DFT results

According to HSE06, a sheet of HfSnPtS6 (P312) (4 layers) (remark: doubtful: the cell may not be fully relaxed) has a calculated smallest direct gap of 2.386 eV. At the HSE06 level, thallium hexafluorogermanate (P-3m1) shows a calculated smallest direct gap of 5.989 eV. At the sX-LDA level, the (100) surface of Cd2HgTe3 (Pmn21) (9.2 Å film) shows a calculated smallest direct gap of 1.573 eV. At the r²SCAN+rVV10 level, a 2D sheet of cobaltic chloride (R-3) (thickness of 2 layers) shows a calculated smallest direct gap of 1.750 eV. According to N12-SX, the (100) surface plane of CsLiCdTe2 (I-4m2) (11.5-Å-thick slab) has a calculated smallest direct gap of 2.205 eV. According to HSE12s, the (11-20) surface plane of BaSrNCl (R3m) (15.7-Å-thick slab) has a calculated smallest direct gap of 1.693 eV. At the HISS level, the (100) surface of K2CaSn2S4 (C2/m) (13.0 Å film) shows a calculated smallest direct gap of 1.976 eV. According to MS0, the (11-20) surface plane of PbCdSnS3 (P3m1) (8.1-Å-thick slab) has a calculated smallest direct gap of 1.878 eV.